DFT-r2SCAN gives the H$_\text{i}$ defect in trigonal K$_{8}$Zr$_{18}$N$_{27}$ [#164] a binding energy of a single interstitial H atom of 1.62 eV, a volume occupied by a single inserted H atom of 0.1 Å3 and a ΔM$_{tot}$ of the cell on adding one H atom of 0.00 μ_B.
r2SCAN+rVV10 gives the H$_\text{i}$ defect in rhombohedral PbInTe$_{2}$ [#166] a binding energy of a single interstitial H atom of -0.91 eV, a volume occupied by a single inserted H atom of 10.4 Å3 and a ΔM$_{tot}$ of the cell on adding one H atom of 0.00 μ_B.
DFT-r2SCAN gives interstitial H in TiW2B4 [Immm] (remark: in a cell of 28 atoms) a binding energy of a single interstitial H atom of -1.78 eV and a volume occupied by a single inserted H atom of 2.7 Å3.
DFT-r2SCAN predicts that interstitial H in Mo2Be3Si [P4332] has a binding energy of a single interstitial H atom of -1.10 eV, a volume occupied by a single inserted H atom of 2.9 Å3 and a ΔM$_{tot}$ of the cell on adding one H atom of 0.00 μ_B.
DFT-r2SCAN gives the H$_\text{i}$ defect in NbO-type WN a binding energy of a single interstitial H atom of -0.10 eV, a volume occupied by a single inserted H atom of 1.0 Å3 and a ΔM$_{tot}$ of the cell on adding one H atom of 0.00 μ_B.
r2SCAN+rVV10 predicts that interstitial H in BeTe [F-43m] has a binding energy of a single interstitial H atom of -1.85 eV, a volume occupied by a single inserted H atom of 12.5 Å3 and a ΔM$_{tot}$ of the cell on adding one H atom of 1 μ_B.
BEEF-vdW predicts that the H$_\text{i}$ defect in tetragonal Rh$_{2}$PdGa$_{4}$ [#123] has a binding energy of a single interstitial H atom of -0.71 eV, a volume occupied by a single inserted H atom of 2.5 Å3 and a ΔM$_{tot}$ of the cell on adding one H atom of 0.00 μ_B.
DFT-r2SCAN predicts that the H$_\text{i}$ defect in orthorhombic LiAlW$_{2}$N$_{4}$ [#58] (remark: may include the filling of a band) has a binding energy of a single interstitial H atom of -2.59 eV.
DFT-r2SCAN predicts that the H$_\text{i}$ defect in tetragonal Ta$_{5}$Ge$_{3}$ [#140] has a binding energy of a single interstitial H atom of -0.01 eV, a volume occupied by a single inserted H atom of 2.6 Å3 and a ΔM$_{tot}$ of the cell on adding one H atom of 0.00 μ_B.
DFT-r2SCAN predicts that interstitial H in Sr2Pd6Si [R-3m] has a binding energy of a single interstitial H atom of 0.20 eV, a volume occupied by a single inserted H atom of 5.2 Å3 and a ΔM$_{tot}$ of the cell on adding one H atom of 0.00 μ_B.
DFT-r2SCAN predicts that the H$_\text{i}$ defect in monoclinic Hf$_{2}$NbC$_{2}$ [#15] has a binding energy of a single interstitial H atom of 0.66 eV, a volume occupied by a single inserted H atom of -0.2 Å3 and a ΔM$_{tot}$ of the cell on adding one H atom of 0.00 μ_B.
DFT-r2SCAN gives the H$_\text{i}$ defect in tetragonal HoRh$_{2}$P$_{2}$ [#139] (remark: 4f moments left out) a binding energy of a single interstitial H atom of -0.95 eV, a volume occupied by a single inserted H atom of 3.2 Å3 and a ΔM$_{tot}$ of the cell on adding one H atom of 0.03 μ_B.
DFT-r2SCAN predicts that the H$_\text{i}$ defect in monoclinic Mn$_{9}$Fe$_{11}$Ge$_{12}$ [#12] has a binding energy of a single interstitial H atom of -0.46 eV, a volume occupied by a single inserted H atom of 2.7 Å3, a ΔM$_{tot}$ of the cell on adding one H atom of 0.06 μ_B and a decrease in total magnetic moment on adding one H atom of -0.06 μ_B.
DFT-r2SCAN gives interstitial H in Ti6N7 [Cm] a binding energy of a single interstitial H atom of 1.25 eV, a volume occupied by a single inserted H atom of -0.4 Å3 and a ΔM$_{tot}$ of the cell on adding one H atom of 0.00 μ_B.
DFT-r2SCAN gives the H$_\text{i}$ defect in cubic ScV$_{2}$Al$_{20}$ [#227] a binding energy of a single interstitial H atom of -0.67 eV, a volume occupied by a single inserted H atom of 3.7 Å3 and a ΔM$_{tot}$ of the cell on adding one H atom of 0.00 μ_B.
DFT-r2SCAN predicts that the H$_\text{i}$ defect in trigonal Li$_{12}$Zr$_{26}$N$_{39}$ [#147] has a binding energy of a single interstitial H atom of 1.98 eV, a volume occupied by a single inserted H atom of 0.8 Å3 and a ΔM$_{tot}$ of the cell on adding one H atom of 0.00 μ_B.